DFT results

Calculations on L10 MnPd with the RPA on formation and cohesion (on r2SCAN's orbitals) yield a RPA atomization energy per atom of 3.60 eV/atom.